Simulation summary

[r²SCAN ΔSCF on r²SCAN+rVV10 geometries] bare AlN (10-10) substrate, surface N atom (bonded to 3 Al, and to C of the adsorbate; level with the adsorbate-free surface's top heavy atom) beside intact adsorbed hexafluorobutadiene, adsorbed at a surface density of 1.08 × 10¹⁴ per cm² (remark: its lab check passed, but had no case like this; at best metastable, as a reacted form is lower): core-level N 1s binding energy (from the vacuum level of the adsorbate-free surface, calibrated to one measured line) = 402.51 eV, core-level N 1s binding-energy shift (relative to the substrate's own line) = 1.41 eV, initial-state part of the N 1s shift (relative to the substrate's own line) = 0.85 eV, final-state (screening) part of the N 1s shift (relative to the substrate's own line) = 0.56 eV
[HSE06] monoclinic hafnium oxide (space group P21/c), interstitial rhodium atom, lowest-energy configuration for each charge state (remark: not checked against measurements): lowest principal value of the elastic dipole (positive if it expands the crystal) (charge -1, Fermi level at the valence band top) = 5.4 eV, middle principal value of the elastic dipole (positive if it expands the crystal) (charge -1, Fermi level at the valence band top) = 13.8 eV, highest principal value of the elastic dipole (positive if it expands the crystal) (charge -1, Fermi level at the valence band top) = 19.1 eV
[transition-state theory with Eckart tunneling on ωB97M-V//ωB97X-D3(BJ)] the gas-phase protolysis IrCl(CO)3 + HI → IrI(CO)3 + HCl (remark: this method missed its lab check on rates): log10 of the reaction probability per collision (100 °C, high-pressure limit) = -7.9, log10 of the reaction probability per collision (200 °C, high-pressure limit) = -7.1, log10 of the reaction probability per collision (300 °C, high-pressure limit) = -6.5, log10 of the reaction probability per collision (400 °C, high-pressure limit) = -6.1
[HSE06 ΔSCF on r²SCAN+rVV10 geometries] α-cristobalite SiO2(101) with 2.4 OSiMe3 and 2.4 OH per nm², C atom (in C5H5F3O2; bonded to 3 F and C) of reacted trifluoroacetylacetone (enol) (turned into C6H8F3O2 (with CH3 from the slab, on Si)), coverage 0.61 per nm² (remark: its lab check passed, but had no case like this; one of several forms of this termination; other products may be lower): core-level C 1s binding energy (from the vacuum level of the adsorbate-free surface, calibrated to one measured line) = 296.93 eV
[PBE0-D3(BJ)//ωB97X-D3(BJ)] the reactant complex of the gas-phase reaction Ru(C2H5)Cp(CO)2 + Si(CH3)(OSiH3)3 → Ru(C2H5)(CH3)(CO)2 + Si(OSiH3)3(cyclo[CHCHCHCHCH]), singlet; second reactant: a molecular model of a methyl; surface modeled: a low-k organosilicate (remark: not checked against measurements): enthalpy at 298 K relative to the separated reactants = -26.3 kJ/mol
[r2SCAN] zinc-blende GaP (space group F-43m), Te on P's site next to Zn on Ga's site, in its lowest form at each charge (remark: not checked against measurements): lowest principal value of the elastic dipole (positive if it expands the crystal) (charge 0) = 7.1 eV, middle principal value of the elastic dipole (positive if it expands the crystal) (charge 0) = 8.0 eV, highest principal value of the elastic dipole (positive if it expands the crystal) (charge 0) = 8.0 eV
[DD-PBE0 on r²SCAN+rVV10 geometries] perovskite CaTiO3 with 1 Sr for Ca and 1 Zr for Ti in 8 formula units, one quasi-random cell, stress-free, space group P1 (remark: not checked against measurements): calculated band gap = 4.01 eV
[r²SCAN with HSE06 band edges] B-niobium pentoxide, interstitial silver atom (remark: a further charge may be stable; a lower state may be missing): highest stable charge = 5 e, lowest stable charge = 0.00 e
[PBEsol] bare Mo(110), band of the rock of CH3 bonded to three Mo (the higher in wavenumber of 2 such; one mode per cell) at the reacting site after the step Pt(MeCp)Me3 → Pt(MeCp)Me2* + Me*, 1.1 nm² cell (remark: not checked against measurements; other bonds also changed, which the equation doesn't show; the product may have lower forms): infrared intensity (per cell, field normal to the surface) = 0.3 km/mol
[RPBE on r²SCAN geometries] Ru2Al3 (space group I4/mmm), Rh on Al's site, the lowest of the inequivalent sites, rich limits set by the pure elements or spontaneous vacancies, ignoring other compounds (remark: not checked against measurements): solution energy (Ru-rich, Rh from bulk Rh) = 0.54 eV, solution energy (Al-rich, Rh from bulk Rh) = 1.66 eV
[ωB97M-V//r²SCAN+rVV10] fluorinated monoclinic ZrO2(-111), with 18.0 F per nm², reaction Zr(SCH3)3* + F* → Zr vacancy + ZrF(SCH3)3(g) at a top Zr atom (originally bonded to 6 F; already out on the surface, 6.4 Å from its lattice site), in a rebuilt form of the surface, 1.33 nm² cell (remark: not checked against measurements; a state may be metastable; includes a rearrangement of the surface; the surface has many rebuilt forms, and lower ones may exist; the surface is metastable, as it has a lower form): desorption energy of the etch product = 3.71 eV
[ωB97X-D3(BJ)] post-reaction complex for the gas-phase ligand metathesis Si(CH3)2(OCH3)2 + Al(CH3)3 → Si(CH3)3(OCH3) + Al(CH3O)(CH3)2, spin multiplicity 1: Al-O distance (bond that the reaction forms) = 1.74 Å, Al-O Mayer bond order (bond that the reaction forms) = 0.96
[HSE06] (V_O + H) near the interface of cation-terminated In0.5Ga0.5As(001) with overlying Al2O3, In0.5Ga0.5As side, 0.1 Å from interface 1, i.e. the upper (001) face of In0.5Ga0.5As with cation termination meeting Al2O3 (remark: one site in one model; one charge is only metastable; the passivant doesn't stay bonded at the defect; includes a wider rearrangement of the stack; this method missed its lab check): transition level above valence band of In0.5Ga0.5As (+3/+1) = -0.59 eV
[RPBE//r²SCAN+rVV10] ScF3(100) at its fivefold site, ligand transfer F* + GeCl4 → Cl* + GeFCl3, which hands Cl to a top Sc atom (originally bonded to 5 F), lateral cell area of 1.62 nm² (remark: r2SCAN+rVV10 missed its lab check on barriers): activation barrier (from the adsorbed state) = 0.05 eV, transition-state energy (relative to the separated reactants) = 0.93 eV, reverse barrier (from the adsorbed products) = 0.25 eV, overall barrier (largest rise from any state to a later one, desorption included) = 0.93 eV
[PBEsol] a single Ir adatom on Ag(111) under 1.5% of biaxial tension (remark: not checked against measurements; functionals disagree on its spin): hopping diffusion barrier in the easiest direction = 0.064 eV
[rev-vdW-DF2] bare TiN(100), ordered monolayer of the alcohol C10H5F17O (R-OH → RO* + ½ H2, R = 1H,1H,2H,2H-perfluorodecyl), 3.2 molecules per nm², 2 per cell: number of gauche bonds in the tails = 1 per cell, mean number of bonds to the surface = 1.5 per molecule, mean bond length from the molecule's O to the surface's Ti = 1.88 Å, bond length from the molecule's F to the surface's Ti = 2.59 Å
[PBEsol] Co (cobalt) (space group P63/mmc), under uniaxial tension along [10-10], all other stress components relaxed (remark: past the first instability in PBEsol): volume change (at 27.5% tensile strain) = 12.9 %, volume change (at 30% tensile strain) = 13.7 %
[LAK on r²SCAN geometries] BP (F-43m) with Si on 3.12% of the P sites (1.3×10²¹ cm⁻³), periodic array of neutral dopants, at the undoped r2SCAN lattice, no spin-orbit coupling (remark: the same calculation in HSE06 missed its lab check): calculated change in the band gap (undoped host with as many holes in jellium) = 0.021 eV, optical effective mass (undoped host with as many holes in jellium) = 0.420 m_e, unscreened plasma energy (undoped host with as many holes in jellium) = 2.10 eV
[HSE06 on r²SCAN geometries] amorphous indium gallium oxide with an atomic In:Ga ratio of 3:1, O atom (bonded to 1 In and 2 Ga; 2.85 Å from the defect) at an O vacancy holding two H (charge +2; as one H on metal and a hydroxyl; the missing O was bonded to 2 In and 2 Ga; nearest metals Ga at 1.8 Å, In at 2.4 Å, Ga at 2.4 Å, In at 2.4 Å and Ga at 3.4 Å) (remark: such values missed their lab check; a learned potential made the glass): quadrupole coupling C_Q of ¹⁷O = 3.61 MHz
[DD-RSH-CAM] Dy2O3 (dysprosium oxide) (space group Ia-3), ruthenium dopant on a dysprosium site, at the 8a Wyckoff position with 6 O nearest neighbours, average distance 2.28 Å: emission width at 300 K (hole capture at charge 0) = 0.65 eV
[ωB97X-D3(BJ)] the transition state of the gas-phase ligand exchange Ir(CH2CHCHCH2)Cp + Al(CH3)3 → Ir(CH2CHCHCH2)(CH3) + Al(CH3)2Cp, singlet path, step 1 of 2: magnitude of the imaginary frequency = 138 cm-1, Ir-Al distance (additional bond between the two reactants) = 2.89 Å, Ir-Al Mayer bond order (additional bond between the two reactants) = 0.17, total Hirshfeld charge on the first reactant's atoms = 0.23 e
[RPBE] fcc Al Σ3(112)[1-10] symmetrical tilt grain boundary with Ga solute, 1 solute atom per 0.78 nm² (remark: the same calculation in r2SCAN missed its lab check): segregation energy from a substitutional site in bulk Al (negative if bound) (most stable site) = -0.13 eV
[r²SCAN+rVV10 with HSE06 band edges] orthorhombic antimony selenide, boron dopant on a selenium site, at the 4c position, 5 × Sb at ⟨d⟩ = 3.00 Å: zero phonon line (hole capture at charge -1) = 0.72 eV, relaxation energy (hole capture at charge -1) = 0.36 eV, mean phonon energy (hole capture at charge -1) = 13 meV, lower bound on the Huang Rhys factor (hole capture at charge -1) = 26.7, classical barrier to nonradiative capture (hole capture at charge -1) = 0.09 eV, emission width at 300 K (hole capture at charge -1) = 0.32 eV
[HSE06] B1 magnesium oxide, cadmium dopant on a magnesium site, spin-polarized, total moment 1 μB at charge state +1 and 0 μB at charge state 0 (remark: such barriers missed their lab check, and real ones can be far lower): classical capture barrier from the configuration-coordinate curves (hole capture at charge 0) = 0.08 eV